First-principles data

compound; system; theory; remark; ionisation energy (mean of both faces) [eV]
unsupported (110) nanosheet of 3 cation layers taken from the Pbcn polymorph of SnO₂ (isostructural with α-PbO₂); orientation given in the axes of a 4.7 × 5.7 × 5.2 Å cell, both faces clean; one-shot HSE06 on r2SCAN+rVV10 orbitals and geometries; "not checked against measurements; the k-mesh can miss a band edge"; 8.34